{"compound": "tetragonal K2MnCl4Br2", "space_group": "I4/mmm, no. 139", "method": "r²SCAN", "lattice parameter a [Å]": 6.991, "c lattice constant [Å]": 9.973}